{"compound": "m-HfO2", "method": "PBEsol", "energy relative to the Pca21 phase [meV/atom]": -19.67}